crystal & symmetry & case & theory & average volume per atom [Å3/atom] \\
\hline
carbon diselenide & No. 136 & external pressure of 3 GPa & rVV10 & 23.8 \\